Computed values

We ran MACE-MPA-0 (machine-learned potential) on layered hexagonal AlN [P63/mmc] and found that its energy relative to the wurtzite structure is 120.5 meV/atom.
When hexagonal gallium nitride [P6_3/mmc] is calculated with DFT-PBEsol, the energy relative to the wurtzite structure is 567.7 meV/atom.
When ZnO [F-43m] is calculated with AM05, the energy relative to the wurtzite structure is 6.93 meV/atom.